Computed values

r2SCAN+rVV10 gives a wurtzite Al0.67Sc0.33N(0001) film sandwiched between Ti-terminated TiN(111) electrodes under short-circuit conditions (8 cation planes thick, ordered alloy with zigzag chains of the rarer cation, rock-salt TiN strained to fit the film, single domain, with Si in place of all the outermost cations at its top interface) (remark: not checked against measurements; the electrode is strained by up to 5.6%; an interface reacted; carriers spilled into the film in r2SCAN+rVV10, so barriers and fields reflect a pinned band edge, not the interface; such voltages were far off in lab checks, mostly with the wrong sign) a (φn^top − φn^bottom)/e at zero displacement field of -0.48 V.
r2SCAN + harmonic transition-state theory gives diffusion of interstitial P in Mo3Si (Pm-3n) (remark: not checked against measurements; most of the impurity would be trapped at vacancies, so a measured diffusivity would be lower) a log10 of the diffusion coefficient in m²/s at 100 °C of -8.9, a log10 of the diffusion coefficient in m²/s at 400 °C of -8.1, a log10 of the diffusion coefficient in m²/s at 800 °C of -7.9, an activation energy for diffusion from the Arrhenius slope at 400 °C of 0.11 eV and a base-10 logarithm of the Arrhenius prefactor for diffusion in m²/s at 400 °C of -7.3.